Calculated properties

We ran HSE06 hybrid DFT on the (11-20) facet of Mg2Sn3O8 (space group P6_3mc) (outermost layer O, subsurface a half layer of Sn2O2 and Mg2SnO4, from the bulk band edges) and found that its ionization potential is 7.77 eV.

We ran HSE06 hybrid DFT on the (001) facet of Ba2TeF2 (space group I4/mmm) (outermost layer a half layer of Te, subsurface Ba, from the bulk band edges) and found that its ionization potential is 6.18 eV.

When the (100) facet of ordered Mg0.25Cd0.75Se (space group P-43m) (outermost layer a half layer of Cd, subsurface 2 Se, from the bulk band edges) is calculated with r2SCAN+rVV10, the ionization potential is 5.92 eV.

When the (10-1) facet of Sr2Cu2ZrS5 (space group C2/m) (outermost layer Cu, subsurface S, from the bulk band edges) is calculated with HSE06 hybrid DFT, the ionization potential is 5.24 eV.

We ran HSE06 hybrid DFT on the (100) surface of Ca5Al6O14 (space group Cmc21) (ending in 2 O over CaAl, from the bulk band edges) and found that its ionization potential is 6.22 eV.

We ran HSE06 hybrid DFT on the (001) surface of ZnIn2SnSb4 (space group I-42m) (ending in half a plane of Sb over 2 In, from the bulk band edges) and found that its ionization potential is 4.72 eV.

We ran r2SCAN meta-GGA on the (01-12) facet of Na2Ta4O11 (space group R-3c) (outermost layer 0.5 Na (out of NaO), subsurface O, 2 O, Ta, O, Ta, O, Ta, 2 O, O, NaO and TaO, from the bulk band edges) and found that its ionization potential is 7.72 eV.

When the (10-1) facet of Sr2SnSbAs (space group P2_1/m) (outermost layer Sn, subsurface Sb, from the bulk band edges) is calculated with r2SCAN+rVV10, the ionization potential is 3.73 eV.

We ran HSE06 hybrid DFT on the (001) facet of CaN (space group C2/m) (outermost layer Ca, subsurface N, from the bulk band edges) and found that its ionization potential is 2.03 eV.

We ran r2SCAN meta-GGA on the (100) surface of MgCd2O3 (space group Cmc21) (ending in Cd over O, from the bulk band edges) and found that its ionization potential is 6.11 eV.

When the (010) facet of Sr2YbTaO6 (space group P2_1/c) (outermost layer O, subsurface O and SrO, from the bulk band edges) is calculated with r2SCAN meta-GGA, the ionization potential is 5.78 eV.

When the (100) facet of Y2Mo4O15 (space group P2_1/c) (outermost layer a half layer of O, subsurface O and MoO, from the bulk band edges) is calculated with r2SCAN meta-GGA, the ionization potential is 8.75 eV.

When the (001) facet of CsTl (space group Fddd) (outermost layer Cs, subsurface Cs and 2 Tl, from the bulk band edges) is calculated with HSE06 hybrid DFT, the ionization potential is 1.95 eV.

We ran r2SCAN+U on the (001) facet of Sr3CoRuO6 (space group C2/c) (outermost layer Sr, subsurface O, from the bulk band edges) and found that its ionization potential is 2.79 eV.

We ran r2SCAN+rVV10 on the (011) facet of BaAl2Se4 (space group Cccm) (outermost layer 2 Se, subsurface BaAl2, from the bulk band edges) and found that its ionization potential is 6.38 eV.

We ran r2SCAN+rVV10 on the (001) facet of Ba2GeTe2Se2 (space group P2_1/m) (outermost layer Ba, subsurface Te, from the bulk band edges) and found that its ionization potential is 3.79 eV.

We ran r2SCAN meta-GGA on the (001) surface of Sr3Ge2B6O16 (space group P-1) (ending in half a plane of O over GeO, half a plane of O and BO, from the bulk band edges) and found that its ionization potential is 10.36 eV.

We ran HSE06 hybrid DFT on the (110) facet of PtVO4 (space group I4_1md) (outermost layer 2 O, subsurface PtV, from the bulk band edges) and found that its ionization potential is 7.23 eV.

We ran r2SCAN meta-GGA on the (20-1) facet of Ba2Nb6O15(TeO3)2 (space group C2/m) (outermost layer a half layer of O, subsurface O, from the bulk band edges) and found that its ionization potential is 7.72 eV.

When the (11-20) facet of delafossite SmCuO2 (outermost layer SmCuO2, subsurface SmCuO2, from the bulk band edges) is calculated with HSE06 hybrid DFT (remark: 4f levels left out), the ionization potential is 4.81 eV.

We ran HSE06 hybrid DFT on the (101) facet of Ag2Cu2O3 (space group I4_1/amd) (outermost layer O, subsurface Ag3Cu, from the bulk band edges) and found that its ionization potential is 5.69 eV.

We ran HSE06 hybrid DFT on the (100) facet of spinel magnesium scandium selenide (space group Fd-3m) (outermost layer a half layer of Mg, subsurface 2 Se, from the bulk band edges) and found that its ionization potential is 6.12 eV.

We ran HSE06 hybrid DFT on the (0001) surface of Ba3Sc4O9 (space group R-3) (ending in Sc over 3 O, from the bulk band edges) and found that its ionization potential is 2.88 eV.

We ran r2SCAN+rVV10 on the (111) facet of La3InTe6 (space group Cmc2_1) (outermost layer Te, subsurface In, from the bulk band edges) and found that its ionization potential is 5.14 eV.

When the (110) facet of lithium hexatitanate (Li2Ti6O13) (space group C2/m) (outermost layer O, subsurface O and TiO, from the bulk band edges) is calculated with r2SCAN meta-GGA, the ionization potential is 7.32 eV.

When the (001) facet of SmTiO3 (space group Pnma) (outermost layer 2 O, subsurface O, from the bulk band edges) is calculated with r2SCAN+U (remark: 4f levels left out), the ionization potential is 3.32 eV.

When the (101) facet of Cs4TlSbCl12 (space group I4_1/amd) (outermost layer Cl (out of SbCl3), subsurface a half layer of Cl, 2 Cs, TlCl3 (out of TlCl4) and Cs2Cl2, from the bulk band edges) is calculated with HSE06 hybrid DFT, the ionization potential is 7.31 eV.

We ran HSE06 hybrid DFT on the (210) facet of BiRhS (space group P2_13) (outermost layer Rh, subsurface Bi2S2, from the bulk band edges) and found that its ionization potential is 5.02 eV.

We ran r2SCAN meta-GGA on the (100) facet of AgMgVO4 (space group Pnma) (outermost layer a half layer of Mg, subsurface 3 O, from the bulk band edges) and found that its ionization potential is 5.58 eV.

When the (001) facet of zinc bis(trifluoromethanesulfonyl)imide (ZnC4N2S4O8F12) (space group P2_1/c) (outermost layer F (out of NOF), subsurface F, CF, NO (out of NOF), S, OF, S, O, C, O, ZnF4, O, C, O, S, OF, S and NOF, from the bulk band edges) is calculated with r2SCAN+rVV10, the ionization potential is 8.15 eV.

When the (0001) surface of Li3SrMnN3 (space group R-3) (ending in 3 Li over 3 N, from the bulk band edges) is calculated with HSE06 hybrid DFT, the ionization potential is 3.32 eV.

When the (0001) facet of HgP2 (space group R3m) (outermost layer Hg, subsurface P, from the bulk band edges) is calculated with HSE06 hybrid DFT, the ionization potential is 4.81 eV.